First-principles data

When B2 ZnAu (Pm-3m) is calculated with PBEsol, quasi-harmonic to first order, the direction-averaged linear CTE at room temperature from PBEsol is 23.4 ppm/K and the thermodynamic Gruneisen parameter γth from PBEsol at room temperature is 3.70. In experiments on it, the linear thermal expansion coefficient is 19.9 10⁻⁶/K (298 K).
We ran PBEsol, quasi-harmonic to first order on DyPdBi (F-43m) and found that its direction-averaged linear CTE at room temperature from PBEsol is 11.0 ppm/K, its mean linear CTE (300–1000 K, PBEsol) is 11.3 ppm/K, its thermodynamic Gruneisen parameter γth from PBEsol at room temperature is 1.77 and its PBEsol thermal pressure coefficient at room temperature is 2.96 MPa/K.
When Ca2Pd3PtAs3 (Imm2) is calculated with PBEsol, quasi-harmonic to first order, the direction-averaged linear CTE at room temperature from PBEsol is 8.3 ppm/K, the mean linear CTE (300–1000 K, PBEsol) is 8.8 ppm/K and the thermodynamic Gruneisen parameter γth from PBEsol at room temperature is 1.26.
We ran PBEsol, quasi-harmonic to first order on AlZnAg (Pnma) and found that its direction-averaged linear CTE at room temperature from PBEsol is 21.5 ppm/K, its thermodynamic Gruneisen parameter γth from PBEsol at room temperature is 2.40 and its PBEsol thermal pressure coefficient at room temperature is 6.13 MPa/K.